DFT (LDA) predicts that Pb2S3 in C2/m has a minimum optical phonon frequency ω_min at the Γ point (imaginary modes negative) of 37.84 cm⁻¹. DFT (PBEsol) predicts that Mn2Fe2Ni in I4mm (-0.5% uniaxial strain along [001]) (remark: doubtful) has a minimum optical phonon frequency ω_min at the Γ point (imaginary modes negative) of 122.4 cm⁻¹.